Simulation summary

carbon (Fd-3m, No. 227), hydrogen-carbon pair (H_i–C_i), charge -1, Cs symmetry, local vibrational mode: the 5th highest of 7 found about its light atoms, mostly of atoms other than the defect's H and C
functional: r2SCAN
fractional contribution to the mode kinetic energy from one C neighbor 1.31 Å from the defect's C: 0.53
fraction of the mode's kinetic energy on a nearby C atom (larger contribution of 2 such atoms): 0.20
squared amplitude of the normalized mass-weighted eigenvector on a nearby C atom (smaller value of 2 such atoms): 0.15
fraction of the mode's kinetic energy localized on the defect's H atom: 0.07

α-quartz silica, sulfur-boron pair (SO–BSi), charge +2, C1 symmetry, local vibrational mode: the highest of 2
functional: r2SCAN
fraction of the mode's kinetic energy localized on the defect's B atom: 0.64
mode kinetic energy fraction on O at 1.33 Å from the defect's B: 0.19
mode kinetic energy fraction on O at 1.34 Å from the defect's B: 0.12
vibration angle of the defect's B atom with respect to the c-axis: 59 degrees